When Hf substituting for Ta in TaRh (P4/nmm) (1 in 16) is calculated with r2SCAN, the lattice constant a is 3.265 Å, the lattice constant c is 6.045 Å, the mean distance from the doped site to its 14 nearest neighbours is 2.982 Å and the change in volume per atom is 0.543 %.